NbSe2Br2 [C2/m] / PBE+D3(BJ) (remark: doubtful) / CBM effective mass 0.55 m₀
In4Se3S [P3m1, No. 156], P3m1 chemical order, 0% hetero-pairs / LDA (remark: doubtful: the gap is so narrow that the bands may be inverted) / CBM effective mass 0.05 m₀
ScCu2GaO4 [P-3m1, No. 164], pressurized to 3 GPa / r2SCAN / CBM effective mass 0.50 m₀
PbSrTi2O6 [P4mm] / WC (remark: doubtful) / CBM effective mass 0.60 m₀
CsBi [P21/c, No. 14], +4.5% shear deformation between [001] and [010] / PBE (remark: doubtful: the cell may not be fully relaxed) / CBM effective mass 0.53 m₀
MgZn2Se3 [Imm2, No. 44], +4.5% strain along the [001] axis, no transverse cell relaxation / r2SCAN / CBM effective mass 0.15 m₀
MgSn5O6 [P4mm, No. 99], (001) plane strained biaxially by +1.5% / r2SCAN+rVV10 / CBM effective mass 0.37 m₀
HfSiC2 [P3m1, No. 156], (11-20) plane strained biaxially by -0.5% / PBE / CBM effective mass 0.58 m₀
Pb2ZrHfO6 [I4mm, No. 107], same cell size and shape as Pb2ZrTiO6 / PBEsol / CBM effective mass 0.30 m₀
InSc3Al2N6 [P3m1], on the lattice of InGa3Al2N6 / PBEsol / CBM effective mass 1.11 m₀
WMo3S6Te2 [Imm2] / r2SCAN+D3(BJ) / CBM effective mass 0.51 m₀
Pb2ZrGeN4 [Cm] / PBEsol / CBM effective mass 0.50 m₀
ScLuAl2O6 [P-3m1] / r2SCAN (remark: doubtful) / CBM effective mass 0.42 m₀
InAl3P4 [P3m1, No. 156], (11-20) plane strained biaxially by +1% / PBEsol / CBM effective mass 0.41 m₀
2H-CuInO2 [P63/mmc, No. 194] / PBEsol / CBM effective mass 0.49 m₀
GeSiO4 [P21, No. 4], -3.6% biaxial strain in (100), no Poisson relaxation / TPSS / CBM effective mass 0.57 m₀